First-principles data

crystal	space group	case	method	remark	surface energy [J/m²]	measured
stannic sulfide (SnS2)	I-42d, no. 122	(110) facet, t_film = 8.7 Å	GGA-PBE	-	0.49	-
La2SSe2 (11-20)	P-6m2, no. 187	t_film = 7.0 Å	PET-MAD-S 1.6 (machine-learned potential)	-	0.64	-
ZnCdSe2	R3m	(11-20) surface, 8.3 Å film	GGA-PBEsol	-	0.32	-
YAlO3	R-3c	(11-20) surface, 7.9 Å film	PET-OMAD-S (machine-learned potential)	-	1.38	-
Mg2SSe (11-20)	R3m, no. 160	t_film = 10.3 Å	MACE-MPA-0 (machine-learned potential)	-	0.49	-
4H hexagonal metallic silver (0001)	-	t_film = 4.8 Å	GGA-PBEsol	doubtful: it includes the strain energy of another functional's geometry	0.99	Ag (Fm-3m): mean surface energy 1.14 J/m² (crystal-vapour)
β-iron monoboride (001)	-	t_film = 4.0 Å	GGA-PBE	-	2.69	-
Ga2BaAs2 (010)	P2_1/c, no. 14	t_film = 10.1 Å	PET-MAD-S 1.6+D3(BJ) (machine-learned potential)	-	1.01	-
MnZnTe2	P-3m1	(10-10) surface, 14.2 Å film	GGA-PBE	-	0.24	-
stishovite (SiO2)	P42/mnm	(001) surface, 16.2 Å film	non-SCC DFTB (tight binding)	-	2.33	SiO2 (phase not stated): mean surface energy 0.287 J/m²
Al5Cd2 (100)	I4/mmm, no. 139	t_film = 5.9 Å	GGA-PBEsol	-	0.79	-
Au2Ti (100)	I4/mmm, no. 139	t_film = 8.5 Å	GGA-PBE	doubtful: it includes the strain energy of another functional's geometry	1.72	-
tetragonal hafnium dioxide (100)	-	t_film = 8.9 Å	r²SCAN	-	1.72	-
niobium monoarsenide (NbAs)	I4_1md, no. 109	(110) facet, t_film = 3.6 Å	GGA-PBE	doubtful: it includes the strain energy of another functional's geometry	1.69	-
wurtzite cadmium(II) sulfide (11-20)	P6_3mc, no. 186	t_film = 6.2 Å	GGA-PBE	doubtful: it includes the strain energy of another functional's geometry	0.35	-
TiAs	P63/mmc	(11-20) surface, 7.3 Å film	r2SCAN+rVV10	doubtful: it includes the strain energy of another functional's geometry	1.63	-
GaIn2N2As (010)	Imm2, no. 44	t_film = 5.6 Å	GGA-PBEsol	-	0.99	-
gallium(III) antimonide (GaSb)	-	(110) facet, t_film = 8.6 Å	GGA-PBEsol	-	0.56	-
AlCo	P-6m2	(11-20) surface, 6.8 Å film	CHGNet 0.3.0 (machine-learned potential)	-	1.69	-
GaInCu2O4 (10-10)	P-3m1, no. 164	t_film = 5.4 Å	revPBE+D3(BJ)	doubtful: it includes the strain energy of another functional's geometry	1.16	-
AlIn4P3Sb2 (010)	R3m, no. 160	t_film = 4.3 Å	GGA-PBEsol	-	0.47	-
AuPt (10-10)	R-3m, no. 166	t_film = 6.5 Å	GGA-PBEsol	-	1.60	-
orthorhombic nickel monogermanide (010)	-	t_film = 6.9 Å	DFT-LDA	doubtful: it includes the strain energy of another functional's geometry	1.88	-
AlGaO3 (11-20)	R3c, no. 161	t_film = 7.3 Å	SevenNet-0+D3(BJ) (machine-learned potential)	-	1.82	-
vacancy-ordered double perovskite cesium hexabromostannate(IV)	-	(111) facet, t_film = 18.7 Å	PET-OMat-S (machine-learned potential)	-	0.03	-
Li2CuAlAs2	R3m	(11-20) surface, 6.2 Å film	GGA-PBEsol	-	0.57	-
hafnium zirconate (HfZrO4)	Cmmm, no. 65	(100) facet, t_film = 3.4 Å	MACE-MPA-0 (machine-learned potential)	-	1.60	-
cadmium(II) telluride (CdTe)	-	(110) facet, t_film = 4.7 Å	RPBE	doubtful: it includes the strain energy of another functional's geometry	0.08	-
rock-salt tantalum(IV) carbide (001)	-	t_film = 6.7 Å	PET-OMAD-S (machine-learned potential)	-	1.66	TaC (phase not stated): mean surface energy 1.29 J/m² (1373 K)
niobium(II) oxide (NbO)	Pm-3m, no. 221	(110) facet, t_film = 16.8 Å	SevenNet-0 (machine-learned potential)	-	1.56	-
CoMnLi2As2 (001)	P-4m2, no. 115	t_film = 6.2 Å	MACE-MPA-0 (machine-learned potential)	-	0.32	-
B2 RuAl (110)	-	t_film = 8.5 Å	RPBE	doubtful: it includes the strain energy of another functional's geometry	2.08	-